Calculated properties

* AlBN2 in Cm, (001) in-plane biaxial strain of +1.5%: LDA volume 9 Å³/atom
* YAlSe3 in R3m: optB86b-vdW volume 25 Å³/atom
* Ti2AuNiAl2 in P-6m2: HSE06 (remark: doubtful: it includes the strain energy of another functional's geometry) formation energy -0.5 eV/atom
* ordered Al2Se1.5S1.5 in Cm: r2SCAN+D3(BJ) calculated band gap 1.9 eV
* 8H-ZnS in P63mc, (11-20) in-plane biaxial strain of +0.8%: PBEsol lowest optical phonon at the zone centre (negative if imaginary) 33.11 cm⁻¹, mean electronic relative permittivity 6.085, long-wavelength refractive index (mean over directions) 2.467 [experimental value: unstrained ZnS (cubic, F-43m): electronic permittivity 5.1 (298 K); unstrained ZnS (phase not stated): refractive index 2.37 (mean index)]
* RaPbSO6 in P312: r2SCAN+rVV10 electron effective mass 0.42 m_e
* MgBeCd4Se2Te4 in C2: evGW@r2SCAN calculated band gap 2.3 eV
* CdZn4Se4Te in R3m, at 2 GPa: GAM volume 26 Å³/atom